We ran r²SCAN on a Hf atom occupying a Ti lattice site in Sr2TiNbO6 (strontium titanium niobium oxide) in P4/mmm (1 in 4) and found that its density of states within about 0.4 eV of the Fermi level is 0.224 states/eV per atom.